| compound | space group | theory | remark | energy of mixing from TiFe2Sn and TiFe2C in the Fm-3m structure [meV/atom] |
|---|---|---|---|---|
| Ti2Fe4SnC | P4/mmm | RPBE | doubtful: it includes the strain energy of another functional's geometry | 130.9 |
| Ti4Fe8Sn3C | Pm-3m | DFT-LDA | doubtful: the cell and its end members may not have kept one structure | 87.47 |